compound  symmetry  functional  net magnetic moment [μB per atom]
Ru3Cu2  P-3m1  LDA (VWN)  0.00